DFT results

With harmonic transition-state theory on RPBE//rev-vdW-DF2, we obtain for CC(C)O* → CCO* + C* on Mo(321) a log10(k$_f$/s⁻¹) at 200 °C of 3.7, a log10(k$_f$/s⁻¹) at 300 °C of 5.5, a log10(k$_f$/s⁻¹) at 400 °C of 6.7 and a log10 of the reverse rate constant in s⁻¹ at 300 °C, per site at unit coverages of 1.5. With harmonic transition-state theory on r2SCAN+rVV10//rev-vdW-DF2, we obtain for the H-transfer step from adsorbed CH$_3$CH$_2$CHC to the Rh(111) surface, CH$_3$CH$_2$CHC* → CH$_3$CHCHC* + H* (remark: the same calculation in rev-vdW-DF2 missed its lab check on barriers; the slab's lower magnetic state isn't used) a log10(k$_f$/s⁻¹) at 200 °C of 6.3, a log10(k$_f$/s⁻¹) at 300 °C of 7.4, a log10(k$_f$/s⁻¹) at 400 °C of 8.2 and a log10 of the reverse rate constant in s⁻¹ at 300 °C, per site at unit coverages of 6.3. With harmonic transition-state theory on r2SCAN+rVV10//rev-vdW-DF2, we obtain for the reaction Ru(EtCp)(dmpd)* → Ru(cyclo[C(CHCH3)CHCHCHCH])(dmpd)* + H* on Ru(0001) precovered with 5.0 H per nm² (1.59 nm² cell, dmpd: 2,4-dimethylpentadienyl) (remark: the same calculation in rev-vdW-DF2 missed its lab check on clean surfaces' barriers; the search may have missed a lower arrangement of the layer; may be too fast, as any rise to the separated fragments isn't counted) a log10(k$_f$/s⁻¹) at 200 °C of 11.4, a log10(k$_f$/s⁻¹) at 300 °C of 11.7 and a log10(k$_f$/s⁻¹) at 400 °C of 11.9. Calculations on SiHCl$_3$* dissociation into SiCl$_3$* and H* on the Si-terminated C49-TiSi$_2$(021) surface (a < c < b) with harmonic transition-state theory on optB88-vdW//rev-vdW-DF2 (remark: the same calculation in rev-vdW-DF2 missed its lab check on barriers) yield a log10(k$_f$/s⁻¹) at 200 °C of 9.6, a log10(k$_f$/s⁻¹) at 300 °C of 10.0, a log10(k$_f$/s⁻¹) at 400 °C of 10.3, a log10 of the reverse rate constant in s⁻¹ at 300 °C, per site at unit coverages of 3.3 and a log₁₀ of the surface reaction probability per collision from the gas phase at 300 °C of -2.4. Calculations on scission of surface-bound CF$_3$C(O)CCO into surface-bound CC(CF$_3$)O and CO on Ir(211) with harmonic transition-state theory on optB88-vdW//rev-vdW-DF2 (remark: the same calculation in rev-vdW-DF2 missed its lab check on barriers) yield a log10(k$_f$/s⁻¹) at 200 °C of 7.4, a log10(k$_f$/s⁻¹) at 300 °C of 8.6, a log10(k$_f$/s⁻¹) at 400 °C of 9.4 and a log10 of the reverse rate constant in s⁻¹ at 300 °C, per site at unit coverages of -3.7. With harmonic transition-state theory on RPBE//rev-vdW-DF2, we obtain for the reaction Sc(acac)* + H* → Sc* + Hacac* on Al/Sc-terminated Al3Sc(111) (Hacac: acetylacetone (enol), acac: acetylacetonate) (remark: the saddle is only one stage's, and another may be higher; the barrier may be too low, as DFT didn't follow the whole path; DFT didn't follow the whole path) a common logarithm of the rate constant of the forward reaction in s⁻¹ per site, at 200 °C and unit coverages of -26.6, a common logarithm of the rate constant of the forward reaction in s⁻¹ per site, at 300 °C and unit coverages of -19.6, a common logarithm of the rate constant of the forward reaction in s⁻¹ per site, at 400 °C and unit coverages of -14.7 and a log10 of the reverse rate constant in s⁻¹ at 300 °C, per site at unit coverages of 9.2.